{"compound": "Tc4H3", "space_group": "Fd-3m", "method": "DFT-r2SCAN", "E_hull (compound itself excluded from the hull) [meV per atom]": 157, "DOS at the Fermi level [per eV per atom]": 0.65}
{"compound": "Hg3BeF4", "space_group": "I-4", "method": "optB86b-vdW", "net spin moment [μB per atom]": 0.00}
{"compound": "NbBO4", "space_group": "I41/amd", "method": "DFT-r2SCAN", "TD-DFT optical penetration depth δp at λ = 30.4 nm [nm]": 9.9, "TD-DFT optical penetration depth δp at λ = 58.4 nm [nm]": 6.1, "reflectivity at 30.4 nm (TDDFT) [%]": 1.61, "reflectivity at 58.4 nm (TDDFT) [%]": 12.3}
{"compound": "trigonal BaP2Zn2", "space_group": "P-3m1, trigonal", "method": "DD-r2SCANH with spin-orbit coupling", "calculated VBM–CBM gap [eV]": 1.26}
{"compound": "cubic double perovskite AlO6SbSr2", "method": "HSE06 with spin-orbit coupling", "calculated VBM–CBM gap [eV]": 4.24}
{"compound": "cubic AlInPt", "space_group": "F-43m, cubic", "method": "DFT-r2SCAN", "net spin moment [μB per atom]": 0.00}
{"compound": "BaSmO(BO3)", "space_group": "P-6m2", "method": "DFT-PBEsol", "remark": "4f moments left out", "net spin moment [μB per atom]": 0.00}
{"compound": "Ta2BSe2", "space_group": "P-3m1", "system": "wavelength: 633, thickness: 10", "method": "PBE, from the optical spectrum", "ωp,intra [eV]": 3.42}
{"compound": "rhombohedral C2ScU", "space_group": "R-3m, rhombohedral", "method": "DFT-r2SCAN", "E_f [eV/atom]": -0.48}
{"compound": "orthorhombic Cl4LiNaZn", "space_group": "Pna2_1, orthorhombic", "method": "r2SCAN+rVV10", "min ω_opt(Γ) [cm^-1]": 28, "highest Γ-point phonon frequency including LO–TO splitting [cm^-1]": 420, "mean wavenumber of the polar vibrational modes [cm^-1]": 166}
{"compound": "LaCo2SiB", "space_group": "I4mm", "method": "anisotropic Eliashberg theory in PBEsol", "superconducting critical temperature Tc (anisotropic Migdal–Eliashberg) [K]": 0.0}
{"compound": "rhombohedral HgS2Ta", "space_group": "R-3m, rhombohedral", "method": "r2SCAN+rVV10", "mean atomic volume [Å³ per atom]": 21.4}